Computed values

At the r2SCAN+rVV10 level, the reaction I* + H* → HI(g) (recombinative desorption) at two bonded surface atoms (Si-I and Si-H) on otherwise H-passivated Si(110) surface (slab model with a 1.25 nm² lateral cell) (remark: other bonds change too) shows a zero-point correction to ΔE_rxn, to the separated products of -0.10 eV.